crystal, symmetry, case, theory, remark, result, expt.
calcium bismuth phosphide (Ca3BiP), "Pnma, orthorhombic", electron transport, r2SCAN with spin–orbit coupling, -, highest power factor over relaxation time (300 K) 5.8 ×10¹⁰ W/(m K² s); highest power factor over relaxation time (600 K) 15 ×10¹⁰ W/(m K² s); highest power factor over relaxation time (900 K) 26 ×10¹⁰ W/(m K² s), -
silver indium sulfide (AgIn5S8), "P-42m, tetragonal", -, r2SCAN+rVV10, -, rms displacement along one axis at 0 K (Ag) 0.058 Å; rms displacement along one axis at 0 K (In) 0.043 Å; rms displacement along one axis at 0 K (S) 0.055 Å, -
L21 Cu2ZrAl, -, -, DFT (r2SCAN), -, phonon energy below which half of the resistivity at 77 K lies 8.1 meV, -
Ag2MgO4, I41/a, -, DFT (r2SCAN), has imaginary modes, most imaginary phonon frequency -63 cm-1; highest phonon frequency 650 cm-1; highest longitudinal phonon frequency at gamma 650 cm-1, -
CdSe, R3m, -, r2SCAN and r2SCAN+rVV10, -, refractive indices for light polarised (across c) 2.529; refractive indices for light polarised (along c) 2.539, "CdSe (P63mc): refractive index 2.54 (single crystal, at 1060 nm, in the basal plane, 293 K); CdSe (hexagonal, P63mc): refractive index 2.471 (single crystal, at 3390 nm, along c)"
YWN3, Ama2, -, DFT (r2SCAN), -, formation energy -1.19 eV/atom, -
CaCoFeF6, P42nm, -, r2SCAN+U, -, vibrational free energy (50 K) 47 meV/atom; vibrational free energy (100 K) 45 meV/atom; vibrational free energy (200 K) 32 meV/atom; vibrational free energy (298 K) 10 meV/atom; vibrational free energy (600 K) -97 meV/atom; vibrational free energy (1000 K) -297 meV/atom, -
Ag2AuAsS4, "I-4, tetragonal", -, DFT (r2SCAN), has imaginary modes; without LO-TO splitting, highest zone-center phonon frequency 342 cm-1, -
ordered MgTe0.2Se0.8, "I-4m2, tetragonal", -, r2SCAN+rVV10, -, rms displacement along one axis at 298 K (Mg) 0.126 Å; rms displacement along one axis at 298 K (Te) 0.122 Å; rms displacement along one axis at 298 K (Se) 0.115 Å, -
Ca4Al6O12S, I-43m, holes, HSE06 with spin–orbit coupling, "The holes are so heavy that they may hop rather than move in bands, which the calculation assumes", highest power factor over relaxation time (300 K) 0.30 ×10¹⁰ W/(m K² s); highest power factor over relaxation time (600 K) 0.18 ×10¹⁰ W/(m K² s); highest power factor over relaxation time (900 K) 0.13 ×10¹⁰ W/(m K² s), -
rhombohedral bismuth, -, -, r2SCAN with spin–orbit coupling, "The undoped crystal's own electrons and holes change the coefficient by 10 μV/K or more up to 10¹⁹ per cm³ at 300 K, up to 10²⁰ at 600 K and up to 10²⁰ at 900 K, and the second set's often at heavier doping and lower temperature too. Those values, of which some even have their sign reversed, hang on the overlap, and on giving electrons and holes the same relaxation time. r2SCAN can close a real gap. HSE06 gives these bands no gap", undoped conductivity over relaxation time (300 K) 4.7 ×10¹⁸ per Ω m s; undoped conductivity over relaxation time (600 K) 11 ×10¹⁸ per Ω m s; undoped conductivity over relaxation time (900 K) 20 ×10¹⁸ per Ω m s, -
elpasolite Cs2NaYBr6, Fm-3m, holes, HSE06 with spin–orbit coupling, -, Seebeck coefficient at 300 K (doping 1e+18 per cm³) 645 μV/K; Seebeck coefficient at 300 K (doping 1e+19 per cm³) 448 μV/K; Seebeck coefficient at 300 K (doping 1e+20 per cm³) 259 μV/K; Seebeck coefficient at 300 K (doping 1e+21 per cm³) 108 μV/K, -
Cu3VO6, Cmc21, -, DFT (r2SCAN), -, energy above hull 64 meV/atom; cohesive energy 4.63 eV/atom; density 4.50 g/cm³, -
silver zinc rhodium fluoride (AgZnRhF6), "P-31c, trigonal", electron transport, r2SCAN with spin–orbit coupling, "The electrons are so heavy that they may hop rather than move in bands, which the calculation assumes", Seebeck coefficient at 900 K (doping 1e+18 per cm³) -861 μV/K; Seebeck coefficient at 900 K (doping 1e+19 per cm³) -662 μV/K; Seebeck coefficient at 900 K (doping 1e+20 per cm³) -464 μV/K; Seebeck coefficient at 900 K (doping 1e+21 per cm³) -264 μV/K, -
trirutile Cr2TeO6, -, -, r2SCAN+U, -, energy above hull 0.0 meV/atom; density 5.79 g/cm³; formation energy with spin-orbit coupling -1.898 eV/atom, -
Ba3CoSb2O9, P-3m1, -, r2SCAN+U, -, rms displacement along one axis at 298 K (Ba) 0.072 Å; rms displacement along one axis at 298 K (Co) 0.069 Å; rms displacement along one axis at 298 K (Sb) 0.051 Å; rms displacement along one axis at 298 K (O) 0.087 Å, -